Calculated properties

Within r2SCAN+D3(BJ)-ATM, a Cl_Se center in SnAg₂BeSe₄ (I-4, #82) (site fraction 1/16) is found to have a net spin moment of the cell of 1 μB and a largest spin moment on one atom of 0.199 μB. A Li_Zn center (site 4 of 5) in Zn₇CuSr₂ (C222, #21) (site fraction 1/21) was studied in GGA-PBEsol, where its substitution energy equals 0.39 eV.